First-principles data

1. Ca<sub>2</sub>CdTe<sub>3</sub> (Immm): r²SCAN electron effective mass 0.73 electron masses
2. PbZn<sub>3</sub>S<sub>3</sub>Te (R3m): GGA-PBEsol (remark: doubtful: the gap is so narrow that the bands may be crossed or inverted) computed smallest direct gap 0.962 eV